Simulation summary

Compound & Space group & Method & Remark & Result \\
\hline
HfSe3 & Cmcm & HSE06 & - & calculated monolayer band gap 1.18 eV \\
triclinic magnesium nickel cobalt oxide MgNiCo5O12 & P1 & HSE06 & - & calculated monolayer band gap 2.52 eV \\
trigonal GaGeSbSe & P3m1 & r²SCAN+rVV10 & - & calculated monolayer band gap 1.02 eV; calculated Eg (monolayer, with SOC) 0.84 eV \\
tetragonal TeO2F2 & P4/mmm & r²SCAN+rVV10 & The exfoliation energy lies outside the usual range, so it may be wrong & calculated monolayer band gap 1.26 eV; calculated monolayer direct band gap 2.84 eV; calculated Eg (monolayer, with SOC) 1.27 eV \\